In grain-boundary diffusion in fcc Cu along the Σ5 (210)[001] symmetric tilt boundary by r2SCAN (remark: this method missed its lab check) -> energy penalty for substitutional occupancy by In relative to its most stable state there 0.06 eV, E(In_Cu + V_Cu pair) − E(most stable In state there) 0.00 eV, relative energy of the In interstitial or interstitialcy, referenced to the most stable In state there 0.34 eV